First-principles data

revPBE predicts that BaAlSiH [P3m1] (-1% biaxial strain in the (0001) plane) has a hole mass (harmonic mean over directions) of 0.575 m_e, an energy relative to the unstrained cell of 2.041 meV/atom and a mean in-plane stress, positive in tension of -1.386 GPa. rVV10 predicts that ordered AlAs₀.₅Sb₀.₅ [#115] (-1% uniaxial deformation along [100]) has a hole mass (harmonic mean over directions) of 0.183 m_e. rSCAN gives Sr₂ZrHfO₆ [#25] (in the Sr₂ZrTiO₆ lattice) (remark: doubtful) a hole mass (harmonic mean over directions) of 1.310 m_e. PBEsol predicts that LaBiAl2O6 [P42/mcm] has a hole mass (harmonic mean over directions) of 1.029 m_e. PBEsol predicts that K₂HF [#123] (+2% equibiaxial strain in (110)) has a hole mass (harmonic mean over directions) of 1.223 m_e, an energy relative to the unstrained cell of 2.463 meV/atom and a mean in-plane stress, positive in tension of 0.941 GPa. PBEsol gives LiMnRhO₄ [#74] (+2% uniaxial deformation along [100]) a hole mass (harmonic mean over directions) of 1.546 m_e, a largest spin moment on one atom of 2.465 μB, an energy relative to the unstrained cell of 2.383 meV/atom and a uniaxial stress, positive in tension of 3.818 GPa. GLLB-SC predicts that Sr2HfTiO6 [P4/mmm] (+0.5% uniaxial strain along [100]) (remark: doubtful) has a hole mass (harmonic mean over directions) of 1.351 m_e. r2SCAN+D4 gives MgSiSb₂ [#33] a hole mass (harmonic mean over directions) of 0.243 m_e.